Simulation summary

r2SCAN run on CdBe2Te3 [Cc, No. 9] finished: phononic thermal conductivity κph parallel to the crystallographic a axis at room temperature from the BTE at the r2SCAN level = 7.77 W m⁻¹ K⁻¹, b-axis lattice thermal conductivity at room temperature from the Boltzmann transport equation with r2SCAN = 7.09 W m⁻¹ K⁻¹, lattice thermal conductivity κL in the c direction at room temperature from the phonon BTE with the r2SCAN functional = 7.46 W m⁻¹ K⁻¹, phonon mean free path at which the normalized cumulative κL reaches 0.5 (BTE with r2SCAN, T = 300 K) = 216.6 nm, average LTC at room temperature excluding isotope scattering, from r2SCAN Boltzmann transport calculations = 7.76 W m⁻¹ K⁻¹, relative weight of four-phonon processes in the scattering of heat-conducting phonons at room temperature (r2SCAN Boltzmann transport) = 8.3 %
r2SCAN run on stannite Cu2ZnGeSe4 [I-42m, No. 121] (remark: without scattering by electrons) finished: phononic thermal conductivity κph parallel to the crystallographic a axis at room temperature from the BTE at the r2SCAN level = 7.28 W m⁻¹ K⁻¹, b-axis lattice thermal conductivity at room temperature from the Boltzmann transport equation with r2SCAN = 7.28 W m⁻¹ K⁻¹, lattice thermal conductivity κL in the c direction at room temperature from the phonon BTE with the r2SCAN functional = 6.33 W m⁻¹ K⁻¹, average LTC at room temperature excluding isotope scattering, from r2SCAN Boltzmann transport calculations = 7.05 W m⁻¹ K⁻¹, lattice contribution to the thermal conductivity at room temperature, maximized over direction (Boltzmann equation, r2SCAN functional) = 7.28 W m⁻¹ K⁻¹; vs measured: Cu2ZnGeSe4 (phase not stated): thermal conductivity 3.21 W/(m K) (300 K)
r2SCAN run on In2TeO6 [P42/mnm, No. 136] finished: phononic thermal conductivity κph parallel to the crystallographic a axis at room temperature from the BTE at the r2SCAN level = 19.31 W m⁻¹ K⁻¹, b-axis lattice thermal conductivity at room temperature from the Boltzmann transport equation with r2SCAN = 19.31 W m⁻¹ K⁻¹, lattice thermal conductivity κL in the c direction at room temperature from the phonon BTE with the r2SCAN functional = 20.50 W m⁻¹ K⁻¹, phonon mean free path at which the normalized cumulative κL reaches 0.5 (BTE with r2SCAN, T = 300 K) = 72.8 nm, average LTC at room temperature excluding isotope scattering, from r2SCAN Boltzmann transport calculations = 19.91 W m⁻¹ K⁻¹, relative weight of four-phonon processes in the scattering of heat-conducting phonons at room temperature (r2SCAN Boltzmann transport) = 5.3 %
r2SCAN run on Mg2InSbN4 [Pmn21, No. 31] finished: phononic thermal conductivity κph parallel to the crystallographic a axis at room temperature from the BTE at the r2SCAN level = 61.09 W m⁻¹ K⁻¹, b-axis lattice thermal conductivity at room temperature from the Boltzmann transport equation with r2SCAN = 37.24 W m⁻¹ K⁻¹, lattice thermal conductivity κL in the c direction at room temperature from the phonon BTE with the r2SCAN functional = 48.02 W m⁻¹ K⁻¹, phonon mean free path at which the normalized cumulative κL reaches 0.5 (BTE with r2SCAN, T = 300 K) = 290.9 nm, average LTC at room temperature excluding isotope scattering, from r2SCAN Boltzmann transport calculations = 50.09 W m⁻¹ K⁻¹, relative weight of four-phonon processes in the scattering of heat-conducting phonons at room temperature (r2SCAN Boltzmann transport) = 3.5 %
r2SCAN run on AlSiP [R3m, No. 160] finished: phononic thermal conductivity κph parallel to the crystallographic a axis at room temperature from the BTE at the r2SCAN level = 90.15 W m⁻¹ K⁻¹, b-axis lattice thermal conductivity at room temperature from the Boltzmann transport equation with r2SCAN = 90.15 W m⁻¹ K⁻¹, lattice thermal conductivity κL in the c direction at room temperature from the phonon BTE with the r2SCAN functional = 68.78 W m⁻¹ K⁻¹, phonon mean free path at which the normalized cumulative κL reaches 0.5 (BTE with r2SCAN, T = 300 K) = 225.3 nm, average LTC at room temperature excluding isotope scattering, from r2SCAN Boltzmann transport calculations = 84.32 W m⁻¹ K⁻¹, relative weight of four-phonon processes in the scattering of heat-conducting phonons at room temperature (r2SCAN Boltzmann transport) = 7.4 %
r2SCAN run on BaIn2P2 [P21/m, No. 11] finished: phononic thermal conductivity κph parallel to the crystallographic a axis at room temperature from the BTE at the r2SCAN level = 2.41 W m⁻¹ K⁻¹, b-axis lattice thermal conductivity at room temperature from the Boltzmann transport equation with r2SCAN = 4.41 W m⁻¹ K⁻¹, lattice thermal conductivity κL in the c direction at room temperature from the phonon BTE with the r2SCAN functional = 1.62 W m⁻¹ K⁻¹, phonon mean free path at which the normalized cumulative κL reaches 0.5 (BTE with r2SCAN, T = 300 K) = 31.3 nm, average LTC at room temperature excluding isotope scattering, from r2SCAN Boltzmann transport calculations = 2.81 W m⁻¹ K⁻¹, relative weight of four-phonon processes in the scattering of heat-conducting phonons at room temperature (r2SCAN Boltzmann transport) = 9.2 %
r2SCAN run on Cu2BeGeTe4 [I-4, No. 82] finished: phononic thermal conductivity κph parallel to the crystallographic a axis at room temperature from the BTE at the r2SCAN level = 11.91 W m⁻¹ K⁻¹, b-axis lattice thermal conductivity at room temperature from the Boltzmann transport equation with r2SCAN = 11.91 W m⁻¹ K⁻¹, lattice thermal conductivity κL in the c direction at room temperature from the phonon BTE with the r2SCAN functional = 10.84 W m⁻¹ K⁻¹, phonon mean free path at which the normalized cumulative κL reaches 0.5 (BTE with r2SCAN, T = 300 K) = 158.9 nm, average LTC at room temperature excluding isotope scattering, from r2SCAN Boltzmann transport calculations = 11.88 W m⁻¹ K⁻¹, relative weight of four-phonon processes in the scattering of heat-conducting phonons at room temperature (r2SCAN Boltzmann transport) = 13.1 %
r2SCAN run on dolomite-type BaTi(BO3)2 finished: phononic thermal conductivity κph parallel to the crystallographic a axis at room temperature from the BTE at the r2SCAN level = 3.39 W m⁻¹ K⁻¹, b-axis lattice thermal conductivity at room temperature from the Boltzmann transport equation with r2SCAN = 3.39 W m⁻¹ K⁻¹, lattice thermal conductivity κL in the c direction at room temperature from the phonon BTE with the r2SCAN functional = 0.88 W m⁻¹ K⁻¹, phonon mean free path at which the normalized cumulative κL reaches 0.5 (BTE with r2SCAN, T = 300 K) = 2.0 nm, average LTC at room temperature excluding isotope scattering, from r2SCAN Boltzmann transport calculations = 2.58 W m⁻¹ K⁻¹, relative weight of four-phonon processes in the scattering of heat-conducting phonons at room temperature (r2SCAN Boltzmann transport) = 24.1 %
r2SCAN run on Ag3Ga3SiS8 [P-4, No. 81] finished: phononic thermal conductivity κph parallel to the crystallographic a axis at room temperature from the BTE at the r2SCAN level = 1.13 W m⁻¹ K⁻¹, b-axis lattice thermal conductivity at room temperature from the Boltzmann transport equation with r2SCAN = 1.13 W m⁻¹ K⁻¹, lattice thermal conductivity κL in the c direction at room temperature from the phonon BTE with the r2SCAN functional = 1.00 W m⁻¹ K⁻¹, phonon mean free path at which the normalized cumulative κL reaches 0.5 (BTE with r2SCAN, T = 300 K) = 35.6 nm, average LTC at room temperature excluding isotope scattering, from r2SCAN Boltzmann transport calculations = 1.09 W m⁻¹ K⁻¹, relative weight of four-phonon processes in the scattering of heat-conducting phonons at room temperature (r2SCAN Boltzmann transport) = 24.1 %
r2SCAN run on CdGaAsS [R3m, No. 160] finished: phononic thermal conductivity κph parallel to the crystallographic a axis at room temperature from the BTE at the r2SCAN level = 14.62 W m⁻¹ K⁻¹, b-axis lattice thermal conductivity at room temperature from the Boltzmann transport equation with r2SCAN = 14.62 W m⁻¹ K⁻¹, lattice thermal conductivity κL in the c direction at room temperature from the phonon BTE with the r2SCAN functional = 12.13 W m⁻¹ K⁻¹, phonon mean free path at which the normalized cumulative κL reaches 0.5 (BTE with r2SCAN, T = 300 K) = 106.8 nm, average LTC at room temperature excluding isotope scattering, from r2SCAN Boltzmann transport calculations = 14.25 W m⁻¹ K⁻¹, relative weight of four-phonon processes in the scattering of heat-conducting phonons at room temperature (r2SCAN Boltzmann transport) = 16.0 %
r²SCAN+rVV10 run on Mg2Ga2S5 [P-3m1, No. 164] finished: phononic thermal conductivity κph parallel to the crystallographic a axis at room temperature from the BTE at the r2SCAN level = 14.17 W m⁻¹ K⁻¹, b-axis lattice thermal conductivity at room temperature from the Boltzmann transport equation with r2SCAN = 14.17 W m⁻¹ K⁻¹, lattice thermal conductivity κL in the c direction at room temperature from the phonon BTE with the r2SCAN functional = 1.49 W m⁻¹ K⁻¹, phonon mean free path at which the normalized cumulative κL reaches 0.5 (BTE with r2SCAN, T = 300 K) = 42.7 nm, average LTC at room temperature excluding isotope scattering, from r2SCAN Boltzmann transport calculations = 10.20 W m⁻¹ K⁻¹, relative weight of four-phonon processes in the scattering of heat-conducting phonons at room temperature (r2SCAN Boltzmann transport) = 7.1 %
r²SCAN+rVV10 run on InSiAs [Imm2, No. 44] finished: phononic thermal conductivity κph parallel to the crystallographic a axis at room temperature from the BTE at the r2SCAN level = 22.25 W m⁻¹ K⁻¹, b-axis lattice thermal conductivity at room temperature from the Boltzmann transport equation with r2SCAN = 14.40 W m⁻¹ K⁻¹, lattice thermal conductivity κL in the c direction at room temperature from the phonon BTE with the r2SCAN functional = 17.17 W m⁻¹ K⁻¹, phonon mean free path at which the normalized cumulative κL reaches 0.5 (BTE with r2SCAN, T = 300 K) = 219.8 nm, average LTC at room temperature excluding isotope scattering, from r2SCAN Boltzmann transport calculations = 18.05 W m⁻¹ K⁻¹, relative weight of four-phonon processes in the scattering of heat-conducting phonons at room temperature (r2SCAN Boltzmann transport) = 13.7 %
r2SCAN run on PX-phase PbTiO3 finished: phononic thermal conductivity κph parallel to the crystallographic a axis at room temperature from the BTE at the r2SCAN level = 1.10 W m⁻¹ K⁻¹, b-axis lattice thermal conductivity at room temperature from the Boltzmann transport equation with r2SCAN = 1.10 W m⁻¹ K⁻¹, lattice thermal conductivity κL in the c direction at room temperature from the phonon BTE with the r2SCAN functional = 2.98 W m⁻¹ K⁻¹, phonon mean free path at which the normalized cumulative κL reaches 0.5 (BTE with r2SCAN, T = 300 K) = 4.6 nm, average LTC at room temperature excluding isotope scattering, from r2SCAN Boltzmann transport calculations = 1.73 W m⁻¹ K⁻¹, relative weight of four-phonon processes in the scattering of heat-conducting phonons at room temperature (r2SCAN Boltzmann transport) = 22.0 %; vs measured: PbTiO3 (P4mm): thermal conductivity 2 W/(m K) (single crystal)
r²SCAN+rVV10 run on Li2SnSeS2 [Cmc21, No. 36] finished: phononic thermal conductivity κph parallel to the crystallographic a axis at room temperature from the BTE at the r2SCAN level = 4.78 W m⁻¹ K⁻¹, b-axis lattice thermal conductivity at room temperature from the Boltzmann transport equation with r2SCAN = 5.01 W m⁻¹ K⁻¹, lattice thermal conductivity κL in the c direction at room temperature from the phonon BTE with the r2SCAN functional = 6.89 W m⁻¹ K⁻¹, phonon mean free path at which the normalized cumulative κL reaches 0.5 (BTE with r2SCAN, T = 300 K) = 81.7 nm, average LTC at room temperature excluding isotope scattering, from r2SCAN Boltzmann transport calculations = 5.69 W m⁻¹ K⁻¹, relative weight of four-phonon processes in the scattering of heat-conducting phonons at room temperature (r2SCAN Boltzmann transport) = 13.0 %
r2SCAN run on Hf2(CN2)N2 [P-3m1] finished: phononic thermal conductivity κph parallel to the crystallographic a axis at room temperature from the BTE at the r2SCAN level = 3.76 W m⁻¹ K⁻¹, b-axis lattice thermal conductivity at room temperature from the Boltzmann transport equation with r2SCAN = 3.76 W m⁻¹ K⁻¹, lattice thermal conductivity κL in the c direction at room temperature from the phonon BTE with the r2SCAN functional = 2.95 W m⁻¹ K⁻¹, phonon mean free path at which the normalized cumulative κL reaches 0.5 (BTE with r2SCAN, T = 300 K) = 8.7 nm, average LTC at room temperature excluding isotope scattering, from r2SCAN Boltzmann transport calculations = 3.50 W m⁻¹ K⁻¹, relative weight of four-phonon processes in the scattering of heat-conducting phonons at room temperature (r2SCAN Boltzmann transport) = 23.4 %
r2SCAN run on NaZnAs [P4/nmm, No. 129] finished: phononic thermal conductivity κph parallel to the crystallographic a axis at room temperature from the BTE at the r2SCAN level = 3.09 W m⁻¹ K⁻¹, b-axis lattice thermal conductivity at room temperature from the Boltzmann transport equation with r2SCAN = 3.09 W m⁻¹ K⁻¹, lattice thermal conductivity κL in the c direction at room temperature from the phonon BTE with the r2SCAN functional = 1.70 W m⁻¹ K⁻¹, phonon mean free path at which the normalized cumulative κL reaches 0.5 (BTE with r2SCAN, T = 300 K) = 7.9 nm, average LTC at room temperature excluding isotope scattering, from r2SCAN Boltzmann transport calculations = 2.64 W m⁻¹ K⁻¹, four-phonon contribution to the total scattering rate of heat-carrying phonons at room temperature (r2SCAN) = 11.1 %
r²SCAN+rVV10 run on Mo2O3 [R-3c, No. 167] (remark: without scattering by electrons) finished: phononic thermal conductivity κph parallel to the crystallographic a axis at room temperature from the BTE at the r2SCAN level = 36.64 W m⁻¹ K⁻¹, b-axis lattice thermal conductivity at room temperature from the Boltzmann transport equation with r2SCAN = 36.64 W m⁻¹ K⁻¹, lattice thermal conductivity κL in the c direction at room temperature from the phonon BTE with the r2SCAN functional = 52.01 W m⁻¹ K⁻¹, average LTC at room temperature excluding isotope scattering, from r2SCAN Boltzmann transport calculations = 46.88 W m⁻¹ K⁻¹, lattice contribution to the thermal conductivity at room temperature, maximized over direction (Boltzmann equation, r2SCAN functional) = 52.01 W m⁻¹ K⁻¹
r2SCAN run on pyrite-type MgSe2 finished: phononic thermal conductivity κph parallel to the crystallographic a axis at room temperature from the BTE at the r2SCAN level = 6.41 W m⁻¹ K⁻¹, b-axis lattice thermal conductivity at room temperature from the Boltzmann transport equation with r2SCAN = 6.41 W m⁻¹ K⁻¹, lattice thermal conductivity κL in the c direction at room temperature from the phonon BTE with the r2SCAN functional = 6.41 W m⁻¹ K⁻¹, phonon mean free path at which the normalized cumulative κL reaches 0.5 (BTE with r2SCAN, T = 300 K) = 38.0 nm, average LTC at room temperature excluding isotope scattering, from r2SCAN Boltzmann transport calculations = 6.84 W m⁻¹ K⁻¹, relative weight of four-phonon processes in the scattering of heat-conducting phonons at room temperature (r2SCAN Boltzmann transport) = 8.9 %
r2SCAN run on IrTaO4 [I41md, No. 109] finished: phononic thermal conductivity κph parallel to the crystallographic a axis at room temperature from the BTE at the r2SCAN level = 14.52 W m⁻¹ K⁻¹, b-axis lattice thermal conductivity at room temperature from the Boltzmann transport equation with r2SCAN = 14.52 W m⁻¹ K⁻¹, lattice thermal conductivity κL in the c direction at room temperature from the phonon BTE with the r2SCAN functional = 12.76 W m⁻¹ K⁻¹, phonon mean free path at which the normalized cumulative κL reaches 0.5 (BTE with r2SCAN, T = 300 K) = 86.9 nm, average LTC at room temperature excluding isotope scattering, from r2SCAN Boltzmann transport calculations = 13.96 W m⁻¹ K⁻¹, relative weight of four-phonon processes in the scattering of heat-conducting phonons at room temperature (r2SCAN Boltzmann transport) = 4.0 %
r2SCAN run on stannite Ag2ZnSnS4 finished: phononic thermal conductivity κph parallel to the crystallographic a axis at room temperature from the BTE at the r2SCAN level = 1.58 W m⁻¹ K⁻¹, b-axis lattice thermal conductivity at room temperature from the Boltzmann transport equation with r2SCAN = 1.58 W m⁻¹ K⁻¹, lattice thermal conductivity κL in the c direction at room temperature from the phonon BTE with the r2SCAN functional = 0.84 W m⁻¹ K⁻¹, phonon mean free path at which the normalized cumulative κL reaches 0.5 (BTE with r2SCAN, T = 300 K) = 7.4 nm, average LTC at room temperature excluding isotope scattering, from r2SCAN Boltzmann transport calculations = 1.34 W m⁻¹ K⁻¹, relative weight of four-phonon processes in the scattering of heat-conducting phonons at room temperature (r2SCAN Boltzmann transport) = 31.8 %
r2SCAN run on Hg2PbGeP4 [I-4] (remark: without scattering by electrons; metallic, and in good metals electrons carry most of the heat; the lattice part leaves out scattering by electrons, so may be too high) finished: phononic thermal conductivity κph parallel to the crystallographic a axis at room temperature from the BTE at the r2SCAN level = 1.78 W m⁻¹ K⁻¹, b-axis lattice thermal conductivity at room temperature from the Boltzmann transport equation with r2SCAN = 1.78 W m⁻¹ K⁻¹, lattice thermal conductivity κL in the c direction at room temperature from the phonon BTE with the r2SCAN functional = 1.67 W m⁻¹ K⁻¹, average LTC at room temperature excluding isotope scattering, from r2SCAN Boltzmann transport calculations = 1.77 W m⁻¹ K⁻¹, lattice contribution to the thermal conductivity at room temperature, maximized over direction (Boltzmann equation, r2SCAN functional) = 1.78 W m⁻¹ K⁻¹
r2SCAN run on Ca2MgWO6 [P21/c] finished: phononic thermal conductivity κph parallel to the crystallographic a axis at room temperature from the BTE at the r2SCAN level = 5.05 W m⁻¹ K⁻¹, b-axis lattice thermal conductivity at room temperature from the Boltzmann transport equation with r2SCAN = 4.62 W m⁻¹ K⁻¹, lattice thermal conductivity κL in the c direction at room temperature from the phonon BTE with the r2SCAN functional = 5.24 W m⁻¹ K⁻¹, phonon mean free path at which the normalized cumulative κL reaches 0.5 (BTE with r2SCAN, T = 300 K) = 35.0 nm, average LTC at room temperature excluding isotope scattering, from r2SCAN Boltzmann transport calculations = 5.07 W m⁻¹ K⁻¹, relative weight of four-phonon processes in the scattering of heat-conducting phonons at room temperature (r2SCAN Boltzmann transport) = 7.5 %
r²SCAN+rVV10 run on InGeS3 [P-31m, No. 162] finished: phononic thermal conductivity κph parallel to the crystallographic a axis at room temperature from the BTE at the r2SCAN level = 7.25 W m⁻¹ K⁻¹, b-axis lattice thermal conductivity at room temperature from the Boltzmann transport equation with r2SCAN = 7.25 W m⁻¹ K⁻¹, lattice thermal conductivity κL in the c direction at room temperature from the phonon BTE with the r2SCAN functional = 1.91 W m⁻¹ K⁻¹, phonon mean free path at which the normalized cumulative κL reaches 0.5 (BTE with r2SCAN, T = 300 K) = 64.1 nm, relative weight of four-phonon processes in the scattering of heat-conducting phonons at room temperature (r2SCAN Boltzmann transport) = 6.2 %, vdW-corrected r2SCAN phonon thermal conductivity κph in the direction of best heat conduction at room temperature = 7.2 W m⁻¹ K⁻¹
r2SCAN run on MgSnO3 [R3c, No. 161] finished: phononic thermal conductivity κph parallel to the crystallographic a axis at room temperature from the BTE at the r2SCAN level = 16.54 W m⁻¹ K⁻¹, b-axis lattice thermal conductivity at room temperature from the Boltzmann transport equation with r2SCAN = 16.54 W m⁻¹ K⁻¹, lattice thermal conductivity κL in the c direction at room temperature from the phonon BTE with the r2SCAN functional = 20.48 W m⁻¹ K⁻¹, phonon mean free path at which the normalized cumulative κL reaches 0.5 (BTE with r2SCAN, T = 300 K) = 90.7 nm, average LTC at room temperature excluding isotope scattering, from r2SCAN Boltzmann transport calculations = 18.34 W m⁻¹ K⁻¹, relative weight of four-phonon processes in the scattering of heat-conducting phonons at room temperature (r2SCAN Boltzmann transport) = 2.8 %; vs measured: MgSnO3 (phase not stated): thermal conductivity 0.0808 W/(cm K) (321.7 K, bulk density 5.18 g/cm3, water absorption 0.26%), thermal conductivity 0.0761 W/(cm K) (317.3 K, bulk density 5.18 g/cm3, water absorption 0.26%)